Computed values

Q: What does r2SCAN+rVV10 give for a (001)-oriented polar orthorhombic Hf0.5Zr0.5O2 film (space group Pca2_1) between two short-circuited RuAl(110) electrodes (8 cation planes thick, ordered alloy, CsCl-type RuAl strained to fit the film, abrupt single-domain model, polarization counted from cubic fluorite, with 1 O removed for each outermost cation at its top interface, polarized away from the top interface, at the interface that the polarization points toward) (remark: not checked against measurements; the film reconstructed here)?
A: The areal number density of film Zr to electrode Al contacts is 6.3 per nm², the minimum distance between Zr in the film and Al in the electrode is 2.82 Å, the average Zr(film)–Al(electrode) contact distance is 3.03 Å, the areal number density of film Hf to electrode Al contacts is 6.3 per nm², the minimum distance between Hf in the film and Al in the electrode is 2.83 Å and the average Hf(film)–Al(electrode) contact distance is 3.19 Å.

Task: estimate the r2SCAN+rVV10 result for an MFM capacitor at V = 0 (film: Pca21 Hf0.5Zr0.5O2 (001), both electrodes: Mo (110)) (8 cation planes thick, ordered alloy, bcc Mo strained to fit the film, abrupt single-domain model, polarization counted from cubic fluorite, with Al in place of the metal of the electrode's first plane at its top interface, polarized away from the top interface, at the interface that the polarization points away from) (remark: not checked against measurements; an electrode reconstructed).
Answer: areal number density of film Zr to electrode Al contacts 8.8 per nm², minimum distance between Zr in the film and Al in the electrode 2.97 Å and average Zr(film)–Al(electrode) contact distance 3.16 Å